DFT results

Calculations on a (110)-oriented orthorhombic GaPd2U surface [Pnma] (terminated by PdGa over U) with r²SCAN yield a moment within spheres of topmost atoms (U) of 2.65 μB.
With r²SCAN, we obtain for a (10-10)-oriented trigonal Ir2BaO6 surface [P-31m] (terminated by a half layer of Ir over a half layer of O, a half layer of O, a half layer of Ir and BaO2) a moment within spheres of topmost atoms (Ir) of 0.47 μB.
With r²SCAN+U, we obtain for a (010)-oriented orthorhombic NiLa4LiO8 surface [Cmmm] (terminated by 2 O over 2 La) a moment within spheres of topmost atoms (Ni) of 0.86 μB.
With r²SCAN, we obtain for a (112)-oriented orthorhombic Mn3B4 surface [Immm] (terminated by B over MnB) a moment within spheres of topmost atoms (Mn) of 2.82 μB.
Calculations on a (10-11)-oriented AlB2-type CrB2 surface (terminated by B over Cr) with r²SCAN yield a moment within spheres of topmost atoms (Cr) of 2.14 μB.
With r²SCAN, we obtain for the (101) surface of CaCo2P2 [I4/mmm] (ending in P over Co) a moment within spheres of topmost atoms (Co) of 0.10 μB.
With r²SCAN, we obtain for a (010)-oriented triclinic VZnSF5 surface [P-1] (terminated by a half layer of V over 3 F) a moment within spheres of topmost atoms (V) of 1.24 μB.
With r²SCAN+U, we obtain for a (110)-oriented triclinic V2NiO6 surface (terminated by O over a half layer of O, O, V and V2O2) a moment within spheres of topmost atoms (Ni) of 1.64 μB.
With r²SCAN, we obtain for the (101) surface of EuRu2Si2 [I4/mmm] (ending in half a plane of Eu over Ru) a moment within spheres of topmost atoms (Eu) of 6.84 μB.
With r²SCAN, we obtain for a (010)-oriented orthorhombic Ir2RuBa4O10 surface [Cmc2_1] (terminated by 2 O over 2 Ba and RuIrO2) a moment within spheres of topmost atoms (Ru) of 1.10 μB.
With r²SCAN, we obtain for a (110)-oriented orthorhombic Ga3PdEu surface [Cmcm] (terminated by Ga over 2 Ga) a moment within spheres of topmost atoms (Eu) of 6.79 μB.
With r²SCAN+U, we obtain for a (110)-oriented orthorhombic CoSO4 surface [Cmcm] (terminated by O over S and 2 O) a moment within spheres of topmost atoms (Co) of 2.54 μB.